Calculated properties

AlV3O9 in C2/c, vanadium-on-Al antisite defect; r2SCAN with HSE06 band edges (remark: further charges may be stable); charge-state transition level (2+/1+) referenced to the VBM 1.72 eV; charge-state transition level (2+/1+) under the CBM 2.18 eV; charge-state transition level (1+/0) referenced to the VBM 2.58 eV; charge-state transition level (1+/0) under the CBM 1.32 eV
antifluorite dimagnesium germanide in Fm-3m, Mg-site Co; HSE06; charge-state transition level (0/1-) referenced to the VBM 0.33 eV; charge-state transition level (0/1-) under the CBM 0.18 eV